Simulation summary

CdBaF<sub>4</sub> (R-3m) was studied in GW (G0W0@PBE), where its calculated bandgap energy equals 6.52 eV.